Compound, Symmetry, Case, Theory, Remark, Result, measured
CdSiCTe, R3m, -, LDA, -, density of states N(E) averaged over approximately EF ± 0.4 eV 0.190 states/eV per atom, -
(100)-oriented Ca2Pd2Ge surface, Fdd2, 4.9 Å thick layer, PET-OMat-S (machine-learned potential), -, surface energy γ 0.97 J/m^2, -
CoNiTi2O6, R3, -, optB88-vdW+U, not the ground state, max. atomic spin moment ms 2.656 μB, -
CaNiZnP2, I-4m2, "neutral interstitial H (H_i), 25-atom simulation cell, with respect to the elemental phases", r²SCAN, -, energy of formation 0.76 eV, -
zircon-type hafnium silicate, -, "Zr incorporated on the Hf sublattice (Zr_Hf), 1/6 substitution", HSE06@PBE, -, calculated width of the largest electronic gap close to EF 6.845 eV; calculated energy of the lowest unoccupied state relative to the highest occupied state 6.845 eV, undoped HfSiO4 (amorphous): band gap 6.0 eV
InGaAl2Sb4, I-42m, "neutral In antisite on the Al site (In_Al), 32-atom simulation cell, with respect to the elemental phases", r²SCAN, -, energy of formation 0.09 eV, -
vacancy-ordered double perovskite cesium hexachlorotungstate(IV), -, "(110) surface plane, 14.3 Å thick layer", r²SCAN, -, mean distance to the closest neighbouring atom 2.647 Å; geometric slab thickness excluding atomic radii 14.16 Å; shortest nearest-neighbor distance 2.356 Å, -
ZrTi2, P-6m2, -, EAM (force field), -, cell volume per atom 19.7 Å³ per atom, -
Ca2BrCl3, Pm, -, PBEsol, -, "orientationally averaged effective hole mass (harmonic average) 1.620 m_e; arithmetic mean of the Voigt and Reuss shear moduli 11.82 GPa; aggregate Young's modulus Y (VRH) 30.11 GPa; maximum zone-centre phonon frequency ω_max of the modelled cell 237.7 cm-1; energy of mixing ΔE_mix (reference states: CaBr2 and CaCl2, both in space group Pnnm) 2.043 meV/atom; VRH Poisson's ratio 0.274", -
Zn3SSeTe, Cm, "(010) surface, 4.1 Å film", HSE06@PBE, -, ionisation energy 6.45 eV, -
HfTi3Si8, C222, -, optB88-vdW, doubtful: it includes the strain energy of another functional's geometry, "energy of mixing ΔE_mix (reference states: TiSi2 and HfSi2, both in space group Fddd) 12.80 meV/atom", -
Co3GaSnS2, R-3m, "Zn substituting for Ga, 1 in 4", SevenNet-l3i5+D3(BJ) (machine-learned potential), -, substitution energy E_sub 0.58 eV, -